Computed values

Crystal; Symmetry; Theory; Result
orthorhombic ordered In₀.₂₅Ga₀.₇₅N; Amm2, No. 38; GLLB-SC; electron effective mass m* 0.12 mₑ
TiTaC2; R-3m; rev-vdW-DF2; near-Fermi-level density of states (DOS, window half-width ≈ 0.2 eV) 0.302 states/eV per atom